With TASK, we obtain for an O vacancy near the interface of SiO2 on the polar faces of 4H-SiC (0.7 Å inside the amorphous SiO2 layer from interface 2, which it forms with the C face ((000-1)) of 4H-SiC) (remark: one site in one model; a metastable level in HSE06; the defect moves or rebonds away from this site; the same calculation in HSE06 missed its lab check) an Et − Ev (-1/-2), 4H-SiC of 2.63 eV.